Calculated properties

According to r2SCAN+U, KCa8Cu7F32 (Cmmm) has a ρ<sub>calc</sub> of 3.74 g/cc and an E<sub>compound</sub> − E<sub>competing</sub> phases of 45 meV/atom.
At the r2SCAN level, Bi<sub>2</sub>C<sub>6</sub>Zr<sub>7</sub> (P-3m1) shows a ρ<sub>calc</sub> of 7.61 g/cc, a cohesive energy per atom of 6.91 eV/atom and a DOS at the Fermi level of 0.19 per eV per atom.
According to r2SCAN, BiO<sub>5</sub>ScSi (P2<sub>1</sub>/c) has a ρ<sub>calc</sub> of 5.60 g/cc, an E<sub>compound</sub> − E<sub>competing</sub> phases of 2 meV/atom and a cohesive energy per atom of 5.91 eV/atom.
According to r2SCAN, GeIr<sub>4</sub>Ta (C222) has a ρ<sub>calc</sub> of 18.59 g/cc, a cohesive energy per atom of 7.22 eV/atom and a DOS at the Fermi level of 0.327 per eV per atom.
According to r2SCAN, Ir<sub>4</sub>Na<sub>2</sub>Si<sub>4</sub>Y (I4/mmm) has a ρ<sub>calc</sub> of 8.63 g/cc, an E<sub>compound</sub> − E<sub>competing</sub> phases of 41 meV/atom, a cohesive energy per atom of 5.66 eV/atom and a DOS at the Fermi level of 0.44 per eV per atom.
According to r2SCAN, Sr2Pd2Pt (Immm) has a ρ<sub>calc</sub> of 8.38 g/cc, an E<sub>compound</sub> − E<sub>competing</sub> phases of 39 meV/atom, a cohesive energy per atom of 4.21 eV/atom and a DOS at the Fermi level of 0.28 per eV per atom.
At the r2SCAN+U level, BaCuLaO<sub>6</sub>Ti (P4/mmm) shows a ρ<sub>calc</sub> of 6.56 g/cc, an E<sub>compound</sub> − E<sub>competing</sub> phases of 16 meV/atom and a DOS at the Fermi level of 0.05 per eV per atom.
According to r2SCAN+U+rVV10, Cu16Al16Si4O41 (Cm) has a ρ<sub>calc</sub> of 4.55 g/cc, an E<sub>compound</sub> − E<sub>competing</sub> phases of 51 meV/atom and a DOS at the Fermi level of 0.10 per eV per atom.